Simulation summary

1. Al3BInP5 (space group R3m), on the lattice of InAl3BAs5: r2SCAN nearest-neighbor distance averaged over all atoms 2.355 angstrom, d_avg (P site to first-shell neighbours) 2.435 angstrom